Computed values

1. CoAuSn4 [R-3m], (10-10) surface, 7.7 Å film: r2SCAN electron work function 4.47 eV
2. yttrium nickel germanide (YNi₆Ge₆) [P3̄1m], neutral Ni vacancy defect (Vac_Ni), 39-atom cell: HSE06 density of states N(E) averaged over approximately EF ± 0.4 eV 0.338 states/eV per atom
3. Ti₂PSe₂ [R3̄m]: r²SCAN+D3(BJ) density of states N(E) averaged over approximately EF ± 0.2 eV 0.400 states/eV per atom
4. V8Al [I4/mmm], (110) surface, 18.9 Å film: MACE-MPA-0 (machine-learned potential) surface energy per unit area 2.63 J/m^2
5. cadmium mercury telluride (Cd₃HgTe₄) [I4̄2m], Bi incorporated on the Cd sublattice (Bi_Cd) (site 2 of 2), 1 in 15: PBEsol (remark: doubtful) substitution energy 1.63 eV
6. intermetallic Sc₆Cu₅Zn [Cmmm]: PBEsol density of states N(E) averaged over approximately EF ± 0.4 eV 0.825 states/eV per atom, polycrystalline shear modulus in the Voigt-Reuss-Hill approximation 44.66 GPa, polycrystalline Young's modulus (Hill) 116.0 GPa, Poisson's ratio (Voigt–Reuss–Hill average) 0.298, longitudinal sound velocity vl (polycrystalline) 5.369 km s⁻¹, isotropic aggregate VS 2.879 km s⁻¹
7. intermetallic VIrCo [P6₃/mmc], Pt incorporated on the Co sublattice (Pt_Co), 1 in 12: r2SCAN lattice parameter along the a axis 4.062 Å, c-axis length 5.239 Å, mean dopant-site bond length (CN = 11) 2.652 Å, atomic volume change ΔΩ/Ω0 1.476 %
8. intermetallic MgSc₃Pt₂ [Pmc2₁], neutral Mg antisite on the Pt site (Mg_Pt) (next to 4 Mg and 5 Sc), 24-atom cell: r²SCAN+D3(BJ) density of states N(E) averaged over approximately EF ± 0.4 eV 0.736 states/eV per atom
9. scandium aluminum nitride (Sc₄AlN₅) [I4/m], neutral N vacancy defect (Vac_N) (next to 1 Al and 5 Sc), 30-atom cell: r2SCAN mean outward displacement of first-shell atoms from the defect site 0.073 Å, maximum change in position of a host atom 0.113 Å
10. zinc metasilicate (ZnSiO₃) [Pnc2], (010) surface, 10.8 Å film: optB88-vdW calculated band gap 2.92 eV
11. Heusler NbCo₂Ga: PBEsol lattice parameter along the a axis 5.878 Å, mass per unit volume 9.174 g/cc, average nearest-neighbor distance 2.545 Å, mean bond length at the Nb site for 8-fold coordination 2.545 Å; vs measured: a = 5.95 Å (298 K)
12. tetragonal strontium titanium trioxide [I4/mcm], As incorporated on the Ti sublattice (As_Ti), 1 in 8: PBEsol substitution energy 6.56 eV